DFT results

Calculations on Ti$_{2}$Pt$_{2}$NiCuAl$_{2}$ (space group #115) (-3% strain applied along the [001] axis) with MACE-MPA-0 (machine-learned potential) yield a strain energy of 1.221 meV atom⁻¹ and an applied uniaxial stress (σ > 0 for tension) of -1.119 GPa.